First-principles data

HfZr5C6 in P6/mmm by r2SCAN+D3(BJ) → DOS within ~0.4 eV of EF 0.399 states/eV per atom
Ag4Au5Sb in P3m1, under 4 GPa pressure by HSE06 → DOS within ~0.2 eV of EF 0.212 states/eV per atom
Al7P4Sb3 in R3, -3% biaxial strain in the (11-20) plane by r²SCAN → hole conductivity effective mass (directional harmonic mean) 0.397 m_e, energy difference ΔE with respect to the unstrained lattice 20.90 meV atom⁻¹, average in-plane stress (tensile positive) -4.761 GPa
AlSc2YC in P4/mmm by vdW-DF2 → mean atomic volume 20.9 Å3/atom